DFT results

- Pd3PtAg4 in Immm: r2SCAN meta-GGA Pd-4d N(E_F) per eV per Pd atom 0.68, Pt-5d N(E_F) per eV per Pt atom 0.67, Ag-4d N(E_F) per eV per Ag atom 0.035
- HfSb in P63/mmc, #194: r2SCAN meta-GGA real dielectric function ε_1(633 nm) 5.3, imaginary part of the dielectric function at 633 nm 13
- BaMg2AgAu4 in R-3m, #166: r2SCAN meta-GGA shear modulus 17.6 GPa, E 48.1 GPa, Poisson's ratio 0.37, D_calc 9.99 g cm⁻³, bulk modulus under hydrostatic loading 60.0 GPa, universal anisotropy index A^U 3.3
- Pb4CdTe5 in I4/mmm: r²SCAN+rVV10 shifted to the HSE06 gap calculated absorption edge offset above E_g 0.75 eV, photon energy hν at the 10 per micron onset of direct absorption 1.70 eV, direct absorption coefficient at 589 nm 83 per μm, ideal solar cell efficiency η (thickness L = 0.5 μm, direct absorption) 10.8 %
- FeCo6Ga in P-6m2, #187: r2SCAN meta-GGA magnetic polarization J 1.70 T, degree of spin polarisation at the Fermi energy -66 %
- Ba6Mn5O16 in Cmce, #64: r²SCAN+U calculated a_V (lowest direct gap) -0.54 eV, d(log moment)/d(log volume) 0.33, bulk modulus under hydrostatic loading 99.4 GPa
- CsCaAsO4 in P21/m, #11: r2SCAN meta-GGA main component V_zz of the EFG tensor at Cs -8.40 ×10²¹ V/m², EFG asymmetry (Cs) 0.83, absolute value of eQV_zz/h at the cesium nucleus 0.697 MHz, highest zero-field quadrupole resonance frequency of the Cs nuclei 0.138 MHz, main component V_zz of the EFG tensor at Ca -1.64 ×10²¹ V/m², EFG asymmetry (Ca) 0.64
- Ti2Pt2Cu2ZnAl in P-4m2, #115: r2SCAN meta-GGA average interband dielectric loss factor ε″ over the 800–2500 nm band 23
- Ca2HoSbO6 in R3, #146: r2SCAN meta-GGA Bader volume averaged over Ca sites 12.2 Å^3, Bader volume averaged over Ho sites 12.8 Å^3, Bader volume averaged over Sb sites 9.0 Å^3, Bader volume averaged over O sites 14.5 Å^3
- C18H13Br in P-1, #2: r²SCAN+rVV10 shifted to the HSE06 gap principal refractive index at 589 nm (axis close to the bc-plane normal) 1.70, RI at 589 nm (40° from the c axis) 1.96, n (λ = 589 nm, E at 47° to b) 2.05
- Sc2Zr in C2/m, #12: r2SCAN meta-GGA formation energy per atom 0.0 eV per atom
- ordered Cd0.5Zn0.5Te in P-4m2, #115: r²SCAN+rVV10 mean atomic volume 31 Å^3/atom